Crystal	Symmetry	Theory	Result
MnAcO4	I41/amd	r2SCAN+U	effective hole mass parallel to the ab plane 14 m_e; m_h* (∥ c) 0.76 m_e
alpha-ThSi2-type lanthanum digermanide	I41/amd	r2SCAN	absolute value of the nuclear quadrupole coupling constant of germanium 49.6 MHz; highest-frequency Ge NQR line 8.26 MHz
chromium niobate	C2/m	r2SCAN+U	m_e* 2.50 m_e
Zn3La5	I4/mcm	r2SCAN	bulk resistivity times mean free path along the axis where the product is largest 31.0 ×10⁻¹⁶ Ω m²; spin polarization P of the electric current 12 %